PtCu₂ (space group P3̄m1) | LAK (remark: doubtful) | average Fermi velocity 8.986 10⁵ m/s
B2 PdCu | r2SCAN | average Fermi velocity 3.345 10⁵ m/s | shear modulus (VRH average) 51.34 GPa | polycrystalline Young's modulus (Hill) 140.2 GPa | stiffness matrix element C11 198.7 GPa | stiffness matrix element C12 161.3 GPa | stiffness matrix element C44 98.03 GPa
NiCoO2 (space group R-3m), on the lattice of PtCoO2 | PBE | average Fermi velocity 1.609 10⁵ m/s | largest atomic spin magnetic moment 0.602 μB
GdYTe₂ (space group P6̄m2), -1.2% equibiaxial strain in (112̄0) | PBEsol | average Fermi velocity 1.933 10⁵ m/s | largest atomic spin magnetic moment 6.995 μB | strain-induced change in total energy 3.265 meV per atom | mean biaxial stress (tension positive) -1.470 GPa